## gas-phase ligand exchange between IrCl3 and SiH2Cl2 to form IrHCl2 and SiHCl3
transition-state theory with Eckart tunneling on ωB97M-V//ωB97X-D3(BJ) results
remark: not checked against measurements; overstated, as the saddle lies below the reactants; strong spin-orbit coupling is left out
log10 of the rate constant in cm³ molecule⁻¹ s⁻¹ (100 °C, high-pressure limit): -9.6
log10 of the rate constant in cm³ molecule⁻¹ s⁻¹ (200 °C, high-pressure limit): -9.6
log10 of the rate constant in cm³ molecule⁻¹ s⁻¹ (300 °C, high-pressure limit): -10.2
log10 of the rate constant in cm³ molecule⁻¹ s⁻¹ (400 °C, high-pressure limit): -10.9